We ran r2SCAN on Sc substituting for Ru at the I1 intrinsic stacking fault on (0001) in hexagonal Ru (space group P63/mmc) (remark: this method missed its lab check; the reference site may not be converged) and found that its change in fault energy per 1% of sites, estimated for a dilute random solid solution is -17.7 mJ/m². We ran r2SCAN on sulfur on a copper site at a coherent twin boundary (CTB) on (111) in cubic Cu (space group Fm-3m) (remark: this method missed its lab check) and found that its change in fault energy per 1% of sites, estimated for a dilute random solid solution is -5.9 mJ/m². We ran r2SCAN on Rh-site As at the (111) ISF in cubic Rh (space group Fm-3m) (remark: this method missed its lab check) and found that its change in fault energy per 1% of sites, estimated for a dilute random solid solution is -7.3 mJ/m². We ran r2SCAN (VASP) on selenium on an aluminum site at a coherent twin boundary (CTB) on (111) in cubic Al (space group Fm-3m) (remark: this method missed its lab check; the reference site may not be converged; a lower structure may be missing) and found that its change in fault energy per 1% of sites, estimated for a dilute random solid solution is -6.2 mJ/m².